[harmonic transition-state theory on r2SCAN+rVV10//rev-vdW-DF2] surface reaction CNH_ads → CN_ads + H_ads on RhAl(110), Al/Rh termination (remark: the same calculation in rev-vdW-DF2 missed its lab check on barriers): log₁₀ of the forward rate constant kf (s⁻¹) at 200 °C = 3.7, log₁₀ of the forward rate constant kf (s⁻¹) at 300 °C = 5.3, log₁₀ of the forward rate constant kf (s⁻¹) at 400 °C = 6.3, log10 of the reverse rate constant in s⁻¹ at 300 °C, per site at unit coverages = 3.3
[ωB97M-V/SMD//B3LYP-D4 with 12 explicit outer waters] the aqueous equilibrium [Sn(H2O)6]⁴⁺ ⇌ [Sn(OH)(H2O)5]³⁺ + H⁺ (remark: this method missed its lab check; the method's mean absolute error on like measurements is 1.6 log units): −log Ka at 25 °C = -6.3, standard-state reaction Gibbs free energy (25 °C) = -36.1 kJ mol⁻¹
[rev-vdW-DF2] N2H4 adsorbed on θ-TaN(0001), with a full layer of NH in the places of the next N, coverage 1.12 per nm², intact (remark: not checked against measurements; an idealized termination): E_ads (negative for stable adsorption) = -0.31 eV
[r2SCAN+rVV10] zinc blende AlN with Mg on 8.33% of the cation sites and Hf on 8.33% of the cation sites, stress-free, one quasi-random Al40Mg4Hf4N48 cell (remark: not checked against measurements): a-axis lattice parameter = 4.439 Å